Simulation summary

* Pt2Ni2CuRu3 (Fmmm), +1% biaxial strain in the (001) plane: PBEsol longest distance from Ru to its first shell of neighbours 2.656 Å, strain normal to the (001) plane -1.176 %